First-principles data

AuNiSn2 [P-31m]
functional: MACE-MPA-0 (machine-learned potential)
remark: without LO-TO splitting
highest zone-center phonon frequency: 211 cm⁻¹

HfSnO4 [R-3m], at 8 GPa
functional: SevenNet-l3i5 (machine-learned potential)
enthalpy relative to the I41/a structure: 72.35 meV/atom

Sc2Ge2Te5 [P-3m1], (0001) biaxial strain, ε = -1.5%
functional: rev-vdW-DF2
calculated smallest direct gap: 0.770 eV

CaAgScN2 [R3m]
functional: PBEsol
formation energy: -0.6 eV per atom

rutile (titania), uniaxial [100] strain of +2%, laterally clamped
functional: revPBE
energy relative to the unstrained cell: 3.199 meV/atom
uniaxial stress, positive in tension: 4.673 GPa

Sn3SSe2 [P-3m1], at 3 GPa
functional: PBEsol
change in volume: -4.617 %

NaPb3 [P4/mmm], -2.25% biaxial strain in the (110) plane, other dimensions held
functional: r2SCAN
mean in-plane stress, positive in tension: -2.025 GPa

ordered AlP0.25As0.75 [I-42m]
functional: GW (G0W0 from PBE)
calculated band gap: 2.0 eV